First-principles data

* LaIr2CdBi2 in P-4m2: r²SCAN+rVV10 mass per unit volume 11.86 g/cm³, decomposition energy ΔE_d (compound minus competing phases) 213 meV atom⁻¹, cohesive energy per atom 4.56 eV atom⁻¹, N(E_F) 0.69 per eV per atom
* ThMo6Se2S6 in R-3: DFT (r2SCAN) mass per unit volume 6.79 g/cm³, decomposition energy ΔE_d (compound minus competing phases) 37 meV atom⁻¹, cohesive energy per atom 5.17 eV atom⁻¹
* K3PtIn in P-6m2: DFT (r2SCAN) mass per unit volume 2.99 g/cm³, decomposition energy ΔE_d (compound minus competing phases) 37 meV atom⁻¹, cohesive energy per atom 2.36 eV atom⁻¹
* NaBa2Cu3S5 in C2/m: DFT (r2SCAN) mass per unit volume 4.59 g/cm³, decomposition energy ΔE_d (compound minus competing phases) 34 meV atom⁻¹, cohesive energy per atom 4.07 eV atom⁻¹
* Mg2TiTaO6 in P1: r²SCAN+U mass per unit volume 5.73 g/cm³, decomposition energy ΔE_d (compound minus competing phases) 30 meV atom⁻¹
* Rb4Hf2(O2)F10 in C2/m: r²SCAN+rVV10 mass per unit volume 5.41 g/cm³, decomposition energy ΔE_d (compound minus competing phases) 28 meV atom⁻¹, cohesive energy per atom 5.17 eV atom⁻¹
* Ca4SbBr5 in I41/amd: r²SCAN+rVV10 mass per unit volume 3.50 g/cm³, decomposition energy ΔE_d (compound minus competing phases) 31 meV atom⁻¹, cohesive energy per atom 3.92 eV atom⁻¹
* NaBC in P63/mmc: r²SCAN+rVV10 mass per unit volume 2.70 g/cm³, decomposition energy ΔE_d (compound minus competing phases) 12 meV atom⁻¹, cohesive energy per atom 5.17 eV atom⁻¹